Computed values

RPBE run on Pt4Ni4Ge3Si5 (Pm) (remark: doubtful: it includes the strain energy of another functional's geometry) finished: ΔHf = -0.46 eV per atom
PBE run on Rb2CoSe2 (Ibam) (remark: not the ground state; doubtful: it includes the strain energy of another functional's geometry) finished: ΔHf = -0.77 eV per atom